{"formula": "diffusion of the pair of substitutional Mo and a vacancy on Ti sites in bulk C54 TiSi2", "xc": "r2SCAN", "remark": "not checked against measurements", "migration barrier [eV]": 5.25}
{"formula": "orthorhombic CMo2", "sg": "No. 60", "case": "Cr diffusing interstitially, axes a < c < b", "xc": "PBEsol on r2SCAN geometries", "remark": "not checked against measurements", "migration barrier (along [001]) [eV]": 0.96, "migration barrier (in all three dimensions) [eV]": 1.44, "solution energy at the highest saddle (against bulk Cr) [eV]": 5.15}
{"formula": "orthorhombic RhSi", "sg": "No. 62", "case": "Fe diffusing by the vacancy mechanism, on Rh's site, paired with a vacancy of Rh, axes b < a < c", "xc": "optB86b-vdW on r2SCAN geometries", "remark": "not checked against measurements; an upper bound; activation energies built on it missed their lab check", "migration barrier (along [010]) [eV]": 2.54, "upper bound on the migration barrier (within the (001) plane) [eV]": 2.63, "upper bound on the migration barrier (in all three dimensions) [eV]": 2.99, "top of the highest hop in which the guest moves (above the lowest guest-vacancy pair) [eV]": 2.54}
{"formula": "diffusion of the interstitial Al along the Σ5 (210)[001] symmetric tilt grain boundary in rock-salt TiN", "xc": "r2SCAN", "remark": "not checked against measurements", "migration barrier (along [001]) [eV]": 0.53}